DFT results

Calculations on the barium magnesium indium antimonide Ba2MgIn2Sb4 (C2/m, monoclinic) with r2SCAN+rVV10 yield a free-carrier plasma energy without interband screening of 3.74 eV, a lowest unscreened intraband plasma energy over electric-field directions of 0.94 eV, a lowest volume plasmon energy E_p of 11.86 eV, a solar absorptance of an opaque sample of 55 %, a T_vis of a 10 nm film of 27 % and a width of the energy range where the principal components of Re ε differ in sign of 0.76 eV. With DFT (r2SCAN), we obtain for the Mg-Zr-Cu compound Mg14ZrCu (P-6m2, hexagonal) a free-carrier plasma energy without interband screening of 4.01 eV, a lowest unscreened intraband plasma energy over electric-field directions of 3.00 eV, a lowest volume plasmon energy E_p of 11.50 eV, a plasmonic FOM (−Re ε/Im ε) at 633 nm of 1.2, a solar absorptance of an opaque sample of 22 % and a T_vis of a 10 nm film of 21 %. Calculations on the Tm-Zn-Sn compound TmZnSn2 (P4/nmm, tetragonal) with DFT (r2SCAN) yield a free-carrier plasma energy without interband screening of 5.45 eV, a lowest unscreened intraband plasma energy over electric-field directions of 4.24 eV, a lowest volume plasmon energy E_p of 14.21 eV, a solar absorptance of an opaque sample of 38 %, a T_vis of a 10 nm film of 16 % and a width of the energy range where the principal components of Re ε differ in sign of 0.00 eV. Calculations on the bismuth iridium telluride BiIrTe (P2_1/c, monoclinic) with r2SCAN+rVV10 yield a free-carrier plasma energy without interband screening of 1.61 eV, a lowest unscreened intraband plasma energy over electric-field directions of 1.32 eV, a lowest volume plasmon energy E_p of 18.70 eV, a solar absorptance of an opaque sample of 51 %, a T_vis of a 10 nm film of 18 % and a width of the energy range where the principal components of Re ε differ in sign of 0.00 eV. With DFT (r2SCAN), we obtain for the zirconium gold carbide Zr4AuC2 (Cmcm, orthorhombic) a free-carrier plasma energy without interband screening of 3.03 eV, a lowest unscreened intraband plasma energy over electric-field directions of 1.87 eV, a lowest volume plasmon energy E_p of 15.54 eV, a solar absorptance of an opaque sample of 49 %, a T_vis of a 10 nm film of 38 % and a width of the energy range where the principal components of Re ε differ in sign of 0.00 eV. Calculations on anyuiite (AuPb2) with DFT (r2SCAN) yield a free-carrier plasma energy without interband screening of 5.75 eV, a lowest unscreened intraband plasma energy over electric-field directions of 5.39 eV, a lowest volume plasmon energy E_p of 11.64 eV, a plasmonic FOM (−Re ε/Im ε) at 633 nm of 0.30, a solar absorptance of an opaque sample of 30 % and a T_vis of a 10 nm film of 14 %. With DFT (r2SCAN), we obtain for the lanthanum gold aluminum germanide La2Au3Al4Ge (P-4m2, tetragonal) a free-carrier plasma energy without interband screening of 4.35 eV, a lowest unscreened intraband plasma energy over electric-field directions of 2.98 eV, a lowest volume plasmon energy E_p of 12.91 eV, a solar absorptance of an opaque sample of 40 %, a T_vis of a 10 nm film of 23 % and a width of the energy range where the principal components of Re ε differ in sign of 0.00 eV. With DFT (r2SCAN), we obtain for the lanthanum yttrium zirconium oxide LaY2ZrO (P4/mmm, tetragonal) a free-carrier plasma energy without interband screening of 3.53 eV, a lowest unscreened intraband plasma energy over electric-field directions of 3.42 eV, a lowest volume plasmon energy E_p of 8.29 eV, a plasmonic FOM (−Re ε/Im ε) at 633 nm of 0.40, a solar absorptance of an opaque sample of 37 % and a T_vis of a 10 nm film of 26 %. Calculations on the Mn-Fe-Ni compound MnFeNi6 (P4/mmm, tetragonal) with DFT (r2SCAN) yield a free-carrier plasma energy without interband screening of 6.09 eV, a lowest volume plasmon energy E_p of 11.49 eV, a plasmonic FOM (−Re ε/Im ε) at 633 nm of 0.26, a solar absorptance of an opaque sample of 35 %, a T_vis of a 10 nm film of 15 % and a width of the energy range where the principal components of Re ε differ in sign of 0.00 eV. With DFT (r2SCAN), we obtain for the La-Ag-Zn compound La2AgZn7 (P-4m2, tetragonal) a free-carrier plasma energy without interband screening of 4.18 eV, a lowest unscreened intraband plasma energy over electric-field directions of 3.53 eV, a lowest volume plasmon energy E_p of 12.17 eV, a plasmonic FOM (−Re ε/Im ε) at 633 nm of 0.60, a solar absorptance of an opaque sample of 32 % and a T_vis of a 10 nm film of 29 %. Calculations on the strontium palladium telluride SrPd5Te2 (Immm, orthorhombic) with DFT (r2SCAN) yield a free-carrier plasma energy without interband screening of 3.31 eV, a lowest unscreened intraband plasma energy over electric-field directions of 2.88 eV, a lowest volume plasmon energy E_p of 12.80 eV, a plasmonic FOM (−Re ε/Im ε) at 633 nm of 0.03, a solar absorptance of an opaque sample of 48 % and a T_vis of a 10 nm film of 40 %. Calculations on Ca2Zn4InAl3 (P-4m2) with DFT (r2SCAN) yield a free-carrier plasma energy without interband screening of 6.10 eV, a lowest unscreened intraband plasma energy over electric-field directions of 5.87 eV, a lowest volume plasmon energy E_p of 12.69 eV, a solar absorptance of an opaque sample of 37 %, a T_vis of a 10 nm film of 20 % and a width of the energy range where the principal components of Re ε differ in sign of 0.00 eV.